DFT results

Rb3Al2P3 in P21/m was studied in r2SCAN+rVV10 shifted to the HSE06 gap, where its calculated optical absorption onset relative to E_g equals 0.13 eV, its photon energy at which the direct absorption coefficient reaches 10 μm⁻¹ equals 2.99 eV, its optical absorption coefficient for vertical transitions at a wavelength of 589 nm equals 0.00 per μm and its ideal solar cell efficiency for a 0.5 μm thick absorber with direct absorption only equals 11.8 %.